Calculated properties

At the RPBE//rev-vdW-DF2 level, CH2CH on Mo(110) (remark: the same calculation in rev-vdW-DF2 missed its lab check; some starts fell apart, so it may be short-lived) shows a formation energy (against CH4(g) and H2(g)) of 1.65 eV.

At the r2SCAN+rVV10 level, a single Nb atom on free-standing graphene with a four-atom hole made by removing one C and the three atoms bonded to it, whose 6 rim atoms each carry one H (remark: not checked against measurements; leaving the opening costs more; a lower state that displaces an atom of the sheet isn't counted) shows a barrier to pass through the sheet from its deepest site of 0.27 eV.

According to r2SCAN+rVV10, a 5-layer stack of WSe2 in AbA CaC BcB CaC AcA stacking (sites lettered from the bottom, anions in capitals) has a spacing between the facing atomic planes of layers 1 and 2 (from the bottom) of 3.279 Å, a spacing between the facing atomic planes of layers 2 and 3 (from the bottom) of 3.272 Å, a spacing between the facing atomic planes of layers 3 and 4 (from the bottom) of 3.273 Å and a spacing between the facing atomic planes of layers 4 and 5 (from the bottom) of 3.265 Å.

At the r2SCAN with semicore states level, an O atom (bonded to 1 In and 2 Ga at 1.86 to 2.22 Å) in amorphous InGaZnO4 cooled from the melt at 270 K/ps (defect-free, quenched sample 4) (remark: such values missed their lab check; a learned potential made the glass) shows a quadrupole coupling C_Q of ¹⁷O of 5.25 MHz.